Calculated properties

Crystal, Space group, System, Functional, Result, experiment
Mo2O11P2, Fmm2, -, r²SCAN+U, crystal density 3.47 g/cm3; signed distance to the hull of all other phases (positive above) 24 meV atom⁻¹, -
ScGeO, P4/nmm, -, r²SCAN, crystal density 4.73 g/cm3; signed distance to the hull of all other phases (positive above) 88 meV atom⁻¹; cohesive energy of the solid 5.84 eV atom⁻¹; total DOS at the Fermi energy 0.18 per eV per atom, -
VCu3O6, Cmc2_1, -, r²SCAN+U, crystal density 4.47 g/cm3; signed distance to the hull of all other phases (positive above) 87 meV atom⁻¹, -
orthorhombic-I ZrO2, Pbca, -, r²SCAN, crystal density 6.04 g/cm3; signed distance to the hull of all other phases (positive above) 13 meV atom⁻¹; cohesive energy of the solid 7.52 eV atom⁻¹, "ZrO2 (phase not stated): density = 5.8 g/cm³ (ceramic, 298 K), cohesive energy = 7.6 eV per atom"
Sn4Pd, Ccce, -, r²SCAN, crystal density 8.00 g/cm3; cohesive energy of the solid 3.58 eV atom⁻¹; total DOS at the Fermi energy 0.316 per eV per atom, -
AlBa3N3, C2/m, -, r²SCAN, crystal density 5.87 g/cm3; signed distance to the hull of all other phases (positive above) 80 meV atom⁻¹; cohesive energy of the solid 4.30 eV atom⁻¹, -
NiCs4O4, I-4, -, r²SCAN+U, crystal density 4.93 g/cm3; signed distance to the hull of all other phases (positive above) 69 meV atom⁻¹, -
InAuO2, R-3m, -, r²SCAN+rVV10, crystal density 9.80 g/cm3; cohesive energy of the solid 4.24 eV atom⁻¹, -
Ho4Sb3, I-43d, -, r²SCAN+rVV10, crystal density 9.06 g/cm3; signed distance to the hull of all other phases (positive above) 42 meV atom⁻¹; total DOS at the Fermi energy 0.92 per eV per atom, -
RhVO4, P-421m, no spin, r²SCAN+U, crystal density 5.99 g/cm3, -
In2Sb2B3N3Te6, P3, -, rev-vdW-DF2, crystal density 5.23 g/cm3; signed distance to the hull of all other phases (positive above) 39 meV atom⁻¹, -
L12 ZnCu3, -, -, r²SCAN, crystal density 8.93 g/cm3; signed distance to the hull of all other phases (positive above) -5 meV atom⁻¹; cohesive energy of the solid 3.36 eV atom⁻¹; total DOS at the Fermi energy 0.28 per eV per atom, -
ReMoTa4N4, Cmmm, -, r²SCAN, crystal density 15.21 g/cm3; signed distance to the hull of all other phases (positive above) 62 meV atom⁻¹; cohesive energy of the solid 7.44 eV atom⁻¹; total DOS at the Fermi energy 0.22 per eV per atom, -
Ga24Zn7O4N26, Imm2, -, r²SCAN, crystal density 5.40 g/cm3; signed distance to the hull of all other phases (positive above) 85 meV atom⁻¹; cohesive energy of the solid 4.16 eV atom⁻¹, -
BiTa2Hf, Cmcm, -, r²SCAN, crystal density 14.99 g/cm3; signed distance to the hull of all other phases (positive above) 103 meV atom⁻¹; cohesive energy of the solid 6.15 eV atom⁻¹; total DOS at the Fermi energy 0.60 per eV per atom, -
CoScGe, P-62m, -, r²SCAN, crystal density 6.26 g/cm3; signed distance to the hull of all other phases (positive above) 21 meV atom⁻¹; total DOS at the Fermi energy 0.26 per eV per atom, -
MoSi2N4, R3m, -, r²SCAN, crystal density 4.67 g/cm3; signed distance to the hull of all other phases (positive above) -56 meV atom⁻¹; cohesive energy of the solid 5.97 eV atom⁻¹, -
Al4Ga4Cu3Ni, R-3m, -, r²SCAN, crystal density 5.71 g/cm3; signed distance to the hull of all other phases (positive above) 28 meV atom⁻¹; cohesive energy of the solid 3.73 eV atom⁻¹; total DOS at the Fermi energy 0.27 per eV per atom, -
CaNaSi4, R-3m, -, r²SCAN, crystal density 2.15 g/cm3; signed distance to the hull of all other phases (positive above) 58 meV atom⁻¹; cohesive energy of the solid 3.82 eV atom⁻¹; total DOS at the Fermi energy 0.25 per eV per atom, -
MnCo5Ge2, P4/mmm, -, r²SCAN, crystal density 8.95 g/cm3; signed distance to the hull of all other phases (positive above) 7 meV atom⁻¹; cohesive energy of the solid 4.48 eV atom⁻¹; total DOS at the Fermi energy 0.34 per eV per atom, -
ZrMo6O20, P-1, -, r²SCAN, crystal density 4.19 g/cm3; signed distance to the hull of all other phases (positive above) 25 meV atom⁻¹; cohesive energy of the solid 5.78 eV atom⁻¹, -
CdCs4Te3, P4_2/mnm, -, r²SCAN+rVV10, crystal density 4.48 g/cm3; signed distance to the hull of all other phases (positive above) 74 meV atom⁻¹; cohesive energy of the solid 2.58 eV atom⁻¹, -
ordered Ga0.75Al0.25Te0.25Se0.75, P3m1, -, r²SCAN+D4, crystal density 4.76 g/cm3; signed distance to the hull of all other phases (positive above) 40 meV atom⁻¹, -
Dy3YO6, Ia-3, -, HSE, crystal density 7.52 g/cm3; signed distance to the hull of all other phases (positive above) 0 meV atom⁻¹, -